Calculated properties

Ba28In11 (Imm2) by r2SCAN → μ_0M 0.008 T, spin polarization of the density of states at the Fermi level 70 %
Rh3Pd2Pt4 (C2/m) by r2SCAN → mean Rh Bader volume 13.8 Å³, mean Pd Bader volume 14.1 Å³, mean Pt Bader volume 15.9 Å³
Zn2RuCr (P4mm, no. 99) by r2SCAN → K_0 147 GPa
Zr2HfAs3 (Immm, no. 71) by r2SCAN → mean Hf Bader volume 14.1 Å³, mean Zr Bader volume 14.5 Å³, mean As Bader volume 25.9 Å³
FeIr5Al4 (P4/mmm) by r2SCAN → minimum Ir–Al interatomic distance 2.56 Å, minimum Fe–Ir interatomic distance 2.62 Å
RuLa2Sr (R-3m, no. 166) by r2SCAN → calculated band-gap energy 0.00 eV
Zn2NiTi3 (P4/mmm, no. 123) by r2SCAN → CIE L* 76, a* 2, CIELAB b* (+ yellow, − blue) 3, C* (CIELAB color) 3
IrFeNb (Imma, no. 74) by r2SCAN → shear modulus μ 112 GPa, Young's modulus E 292 GPa, Poisson ratio (ν) 0.30, density 12.7 g cm⁻³, K 238 GPa, universal anisotropic index 0.22
AlHf4P (I422, no. 97) by r2SCAN → unscreened Drude plasma energy 2.87 eV, smallest principal Drude plasma energy ħω_p 2.54 eV, position of the lowest plasmon resonance 18.61 eV, percentage of solar radiation absorbed by an opaque slab 47 %, luminous transmittance of a 10 nm thick film 25 %, hyperbolic window width 0.00 eV
PuTl2O2Cl4 (C2/m, no. 12) by r²SCAN+rVV10 → minimum Pu–O interatomic distance 1.74 Å, minimum Pu–Cl interatomic distance 2.67 Å, minimum Tl–Cl interatomic distance 3.24 Å
Pd3S (I-4) by r2SCAN → minimum Pd–S interatomic distance 2.36 Å
NpAc2N2Te2 (C2/m, no. 12) by r²SCAN+rVV10 → net magnetic moment μ 0.00 Bohr magnetons per atom
LiMnC2O6 (P-1, no. 2) by HSE06 → calculated band-gap energy 2.98 eV
PbTiO3 (lead titanate) (C2/m, no. 12) by r²SCAN+rVV10 (remark: elastically unstable) → density 6.57 g cm⁻³ [measured: PbTiO3 (P4mm): density = 7.9 g/cm³ (single crystal)]
SnAg2CaF8 (P2/m, no. 10) by r2SCAN → formation energy from the elements -2.54 eV per atom
SnGaAsO6 (P-31c, no. 163) by r2SCAN → occupation n_5p per Sn atom 0.9, tin 5p band centre (filled states only, valence band top at zero) -4.43 eV, occupation n_4s per As atom 0.7, arsenic 4s band centre (filled states only, valence band top at zero) -9.48 eV, occupation n_4p per As atom 1.1, arsenic 4p band centre (filled states only, valence band top at zero) -5.40 eV